H-passivated 4H-SiC(0001) with one H atom per top-layer Si, aniline adsorbed, cell footprint 0.98 nm² / optB88-vdW//r²SCAN+rVV10 (remark: not checked against measurements; on the hexagonally stacked one of this polytype's two terraces) / molecular adsorption energy (negative if bound) -0.57 eV
gas-phase dissociative electron attachment e⁻ + SiH3(NHMe) → SiH3 + NHMe⁻ / B2GP-PLYP-D3(BJ)//ωB97X-D3(BJ) (remark: not checked against measurements) / thermodynamic threshold energy at 0 K 3.68 eV
H-terminated Si(110) (one H per top-layer Si atom), reaction Si-H* + SiCl4 → Si-SiCl3* + HCl, cell footprint 1.25 nm² / HSE06-D3(BJ)//r²SCAN+rVV10 (remark: not checked against measurements) / reaction energy to the adsorbed products, relative to the separated reactants 0.24 eV / E(separated products) − E(separated reactants) 0.47 eV / energy cost of desorbing the volatile by-product 0.23 eV
O dangling bond (backed by one Si) with added H near the interface of SiO2 on the polar faces of 4H-SiC, 3.3 Å into a-SiO2 from interface 1, SiO2/4H-SiC(0001) (Si face) / r²SCAN (remark: one site in one model; a lower structure may be missing; the same calculation in HSE06 missed its lab check) / energy gain on capture of a free H atom (positive if bound) without change of the charge state 0 5.52 eV / binding energy relative to an isolated H atom (positive if bound) with the Fermi level at the 4H-SiC valence band maximum 5.52 eV / energy released on binding a free H atom with the Fermi level in the middle of the 4H-SiC band gap 4.81 eV / Eb vs. free H atom (EF = Ec of 4H-SiC, > 0 if bound) 3.51 eV
one NH3 molecule on free-standing monolayer h-BN with a ten-atom hole (two fused rings) whose 8 rim atoms each carry one H, the relaxed defect's two sides differ, and one is called the upper / r²SCAN+rVV10 (remark: a lower path may be missing) / ZPE corr. at the pass-through TS vs. free gas 0.055 eV
tantalum nitride (TaN) (P-6m2), free-standing 1.17 nm thick (11-20) film, 8 ML thick / r²SCAN (remark: magnetic here, unlike the bulk, perhaps spuriously) / relaxed interlayer spacing d_1,2 (layers numbered from the top) 1.339 Å / relaxed interlayer spacing d_2,3 (layers numbered from the top) 1.495 Å / relaxed interlayer spacing d_3,4 (layers numbered from the top) 1.466 Å
zinc-blende InP (F-43m), C on In's site, charge +1, no free-carrier scattering, 1e20 defects/cm³ / HSE06 (partly with r²SCAN force constants) + T-matrix and Boltzmann transport (remark: the same calculation in r2SCAN missed its lab check on dopants that give free carriers; the defect's scattering is probably a little low) / mean phonon-defect scattering rate τ⁻¹ at 0.5 THz from the force-constant perturbation VK alone 0.023 ns⁻¹ / mean phonon-defect scattering rate τ⁻¹ at 1 THz from the force-constant perturbation VK alone 0.67 ns⁻¹ / mean phonon-defect scattering rate τ⁻¹ at 1.5 THz from the force-constant perturbation VK alone 10 ns⁻¹ / mean phonon-defect scattering rate τ⁻¹ at 2 THz from the force-constant perturbation VK alone 41 ns⁻¹ / mean phonon-defect scattering rate τ⁻¹ at 3 THz from the force-constant perturbation VK alone 85 ns⁻¹
ion-pair production in the gas phase (e + HfCl4(PH3) → HfCl3(PH3)⁺ + Cl⁻ + e) / PBE0-D3(BJ)//ωB97X-D3(BJ) (remark: not checked against measurements) / thermodynamic threshold energy at 0 K 7.62 eV
amorphous In-Ga-Zn oxide (In:Ga:Zn = 1:3:2), metal with a share of the trapped electrons at an O vacancy holding one H (charge -1; with two electrons trapped on metals) / r²SCAN ΔSCF (remark: not checked against measurements; a learned potential made the glass; some sites may ionize in a larger cell; some sites include a lasting rearrangement of the glass; most sites are probably less stable than at charge +1) / 1σ width of the In 3d core-level shift (CLS) distribution for the 10 sites where that species is In 0.28 eV
vacant O site in a stack of non-crystalline Al2O3 between Ru(0001) contacts, in a-Al2O3, 7.1 Å from the outermost atomic plane of the electrode at interface 1, coordinated by 3 Al, 10.5×10¹³ cm⁻² / r²SCAN (remark: one site in one model; includes a wider rearrangement of the stack; not checked against measurements) / defect formation energy, EF set by the metal electrode, μ from the total energy of the O2 molecule 3.80 eV / scavenging energy for moving this site's O to an interstitial site inside the electrode (negative = favourable) 4.74 eV / ΔE(O: this site → nearer interface), negative if favorable 0.68 eV
bare Mo(110) slab, reaction MoO2Br2 → MoBr* + O* + O* + Br* (in which further bonds part too), cell footprint 1.12 nm² / RPBE//r²SCAN+rVV10 (remark: not checked against measurements; other bonds change too) / reaction energy before product desorption, relative to the separated reactants, with the surface annealed -3.84 eV
alpha-quartz SiO2 (P3221), Ir-for-Si substitution, total magnetization (μB): 2 for q = +1, 3 for q = 0, metastable minimum for q = +1 / HISS (remark: such values missed their lab check) / emission FWHM at 0 K for electron capture in charge state +1 0.58 eV / PL FWHM (0 K, hole capture, initial charge 0) 0.58 eV
C2H2* → CHC* + H* on the Si-terminated tetragonal WSi2(112) surface / harmonic transition-state theory on RPBE//rev-vdW-DF2 / log10(kf/s⁻¹) at 200 °C 4.9 / log10(kf/s⁻¹) at 300 °C 6.4 / log10(kf/s⁻¹) at 400 °C 7.4 / log10 kb (s⁻¹ per site, unit coverages) at 300 °C 2.1 / base-10 logarithm of the reactive sticking coefficient at 300 °C 0.0
(101) facet of anatase TiO2, fluorinated with 10.3 F per nm², ligand transfer F* + SiCl2(CH3)2 → Cl* + SiFCl(CH3)2, which hands Cl to a top Ti atom (originally bonded to 4 O and 2 F), simulation cell with a 1.16 nm² cross-section parallel to the surface / r²SCAN+rVV10 (remark: this method missed its lab check on barriers) / ΔE‡ relative to the adsorbed state 1.27 eV / ΔETS (relative to the separated reactants) 0.90 eV / reverse barrier from the adsorbed products 0.77 eV
(110) surface of tungsten carrying 3.5 F per nm² on the terrace, etch step *WF2 + *F → WF3(g) (the W is an adatom, and takes F from the terrace), simulation cell with a 1.13 nm² cross-section parallel to the surface / r²SCAN+rVV10 (remark: not checked against measurements; a higher saddle may lie on the way; a lower path may exist; the open-shell product is less sure) / overall barrier including desorption (largest rise from any state to a later one) 5.74 eV
gas-phase EI fragmentation pathway TaClBr2 + e⁻ → TaClBr + Br⁺ + 2e⁻ / CCSD(T)//ωB97X-D3(BJ) (remark: not checked against measurements; a ground state's spin is unsure) / thermodynamic threshold energy at 0 K 15.66 eV